First-principles data

r²SCAN+D3 gives BaRhN [P4/mmm] a magnetic moment per atom of 0.0 μB/atom.
DFT (PBEsol) predicts that TiCoGe [P-62m] (remark: the magnetic order is undecided) has a magnetic moment per atom of 0.0 μB/atom.
r2SCAN meta-GGA predicts that RhPd4InSe [P4/mmm] has a magnetic moment per atom of 0.0 μB/atom.
HSE06 hybrid DFT gives CuHgAlS3 [Pmm2] a magnetic moment per atom of 0.0 μB/atom.